PW6B95-D3(BJ)//ωB97X-D3(BJ) run on reactant complex of the gas-phase ligand exchange SiH(CH3)2(N(CH3)2) + AlH3 → SiH2(CH3)(N(CH3)2) + AlH2(CH3), spin-zero state (remark: not checked against measurements) finished: ΔH(298 K) relative to separated reactants = -124.1 kJ/mol
optB88-vdW//rev-vdW-DF2 run on the reaction RhCl(CO)2* → Rh(CO)2* + Cl* on Rh(100) (remark: this method puts whole depositions too far uphill) finished: surface reaction energy ΔE, each adsorbate in its own cell = -0.47 eV
HSE06 run on HZO (HfZrO₄) (Pc), La substitutional on Hf paired with a missing O atom, polar orthorhombic phase, Hf and Zr in alternate (001) planes, charge 0, spin 1/2, on the O site with 2 Hf and 1 Zr at a mean 2.11 Å, about C1 symmetry, nucleus: Zr with 6 O at 2.04 to 2.23 Å, with the most spin (remark: the isotropic part is numerically unsure by about 3 MHz; the isotropic part lacks core polarization) finished: ⁹¹Zr hyperfine interaction tensor eigenvalue closest to zero = -80.2 MHz, ⁹¹Zr hyperfine interaction tensor eigenvalue of second-largest magnitude = -85.1 MHz, largest-magnitude principal value of the ⁹¹Zr hyperfine tensor = -127 MHz
rev-vdW-DF2 run on SiH₃Cl(ads) on NiSi₂(111) (Si-term., 7.8 CO/nm² preadsorbed), surface cell area 1.15 nm² (remark: the surface itself rearranges; the layer rearranges into a lower form than its reference; an adsorbed state may be short-lived; the layer has a lower arrangement that the search missed; the layer is metastable) finished: length of the longest Si-H bond within the adsorbed species = 1.49 Å, intra-adsorbate Si–Cl bond length = 2.08 Å
r2SCAN run on cubic niobium carbide (NbC) (Fm3̄m), Geᵢ migration finished: net Bader charge of the Ge atom in the transition state = 0.76 e, transition-state germanium magnetic moment = 0 μ_B, defect relaxation volume in the saddle-point configuration = 23.0 Å³, minimum Ge-C distance at the transition state = 1.83 Å, minimum Ge-Nb distance at the transition state = 2.21 Å
HSE06 run on alpha-quartz silica, Ir interstitial defect, charge 0, spin 1/2, about C1 symmetry, nucleus: O with 2 Si at 1.63 to 2.03 Å and 1 Ir at 1.97 Å, 1.97 Å from the atom with the most spin (remark: the sign means little, as η is near 1) finished: electric quadrupole interaction constant eQV_zz/h of O-17 = 5.29 MHz, quadrupolar asymmetry parameter η_Q = 0.94
r2SCAN run on additional tin atom in an a-C:H matrix with 36 atomic percent hydrogen, in the +1 charge state, mean over the most stable site of each cell (remark: the glass is a bond-switching model; charge or spin leaves the guest in some cells) finished: QTAIM charge of Sn = 1.18 e, M_tot = 1 μ_B
PBEsol run on amorphous Si3N4 with 4.3 NH2 and 4.3 NH per nm², band of the symmetric N-H stretch of hydrogen-bonded NH2 bonded to Si (one mode per cell) at the reacting site after the step N-H* + SiMe3(NMe2) → N-SiMe3* + HNMe2, 1.2 nm² cell (remark: such values missed their lab check in r2SCAN+rVV10; one small patch, and a learned potential made the glass; the product may have lower forms) finished: ν̃_harm = 3252 cm^-1
HISS run on interstitial O near the interface of Hf₀.₅Zr₀.₅O₂/SiO₂ on Si(001), 1.5 Å into the amorphous SiO2 from interface 2, the first interface of SiO2 with Hf0.5Zr0.5O2, bonded to 1 O + 1 Si at charge 0, bonded to 2 Si at charge -2, Fermi level at the VBM of Si, against O2 molecules (remark: one site in one model; not converged with the cell's size; not checked against measurements) finished: formation energy for a defect charge of -2 = 0.47 eV
rev-vdW-DF2 run on reaction Al(Me-amd)I* → Al(Me-amd)* + I* on Al/Cu-terminated θ-CuAl2(101), Me-amd: N,N'-dimethylacetamidinate finished: Al-I separation at the saddle point for the dissociating bond = 3.30 Å, magnitude of the TS imaginary frequency with the slab atoms held fixed = 42 cm^-1, net adsorbate charge at the transition state from Bader analysis = 0.35 e, ZPVE correction to the forward barrier height = -0.02 eV
HSE06 + transition-state theory with r2SCAN prefactors run on interstitial H in amorphous Ga-Zn oxide (Ga:Zn = 1:1), 162-atom sample no. 1 (remark: a learned potential made the glass; the activation energy is too high, to judge by measurements) finished: log10 of the diffusion pre-exponential factor D_0 in cm²/s, charge state +1, 100 to 400 °C = -0.8
PBEsol on HSE06 geometries run on wurtzite GaN (P63mc), As on N's site next to Cd on Ga's site, charge 0, spin 1/2, about Cs symmetry, nucleus: Ga with 3 N at 1.92 to 1.94 Å and 1 As at 2.28 Å, 2.28 Å from the atom with the most spin (remark: the isotropic part lacks core polarization) finished: ⁶⁹Ga isotropic hyperfine coupling = -31.2 MHz, ⁶⁹Ga anisotropic hyperfine parameter b (A∥ = a + 2b) = 2.00 MHz
PBE0-D3(BJ)/SMD//B3LYP-D4 run on the aqueous cleavage of the Si-C bond of SiF3-CH2Si(OH)3 (a cluster model of SiC or SiCO) by acid hydrolysis with H3O⁺, 3 further explicit waters, etchant at 1 mol/L, associative path (remark: this method missed its lab check; probably too high, as the hydronium must stay beside the bond) finished: Gibbs energy of activation at 25 °C taken as the largest increase from the reactants or any preceding minimum = 177.4 kJ/mol, log10(k_Eyring/s⁻¹) per bond at 25 °C with 1 mol/L etchant = -18.3
r2SCAN run on MgAl2O4 spinel (Fd-3m), W on Al's site finished: Bader charge on W for defect charge state q = +3 = 3.20 e, Bader charge on W for defect charge state q = +2 = 2.82 e, Bader charge on W for defect charge state q = +1 = 2.38 e, Bader charge on W for defect charge state q = 0 = 1.88 e, Bader charge on W for defect charge state q = -1 = 1.33 e
DD-r2SCAN run on cubic indium oxide, Mg substitutional on In, In site in a shell of 6 O, mean radius 2.19 Å, charge states +1 and 0 with net moments of 2 μB and 1 μB respectively (remark: the same atoms are lower as another defect) finished: mass-weighted displacement ΔQ between charge states +1 and 0 = 5.08 amu^½ Å, max. atomic displacement, +1/0 = 0.27 Å
r2SCAN+rVV10 run on α-PdCl2(110), reaction PdBr* + Cl* + HBr(g) → PdBr2* + HCl(g) at a top Pd atom (originally bonded to 4 Cl), 1.55 nm² cell (remark: not checked against measurements) finished: ΔE_uptake of the ligand = -0.29 eV